HfZrN in Cmmm, +1% uniaxial strain along [010] by DFT-r2SCAN (remark: without LO-TO splitting) -> top optical phonon 549 cm-1